Task: estimate the DD-PBE0 on HSE06 geometries result for a Ga_Si-N_O pair in quartz (SiO2) in P3_221 (charge 0, spin 1, about C1 symmetry, nucleus: O with 2 Si at 1.59 to 1.63 Å, 2.7 Å from the atom with the most spin).
Answer: isotropic ¹⁷O hyperfine coupling a -2.68 MHz, axial ¹⁷O hyperfine coupling b (A∥ = a + 2b) -0.97 MHz, quadrupole coupling eQVzz/h of ¹⁷O -5.21 MHz and net spin on the atom (in its Voronoi cell) 0.011 electrons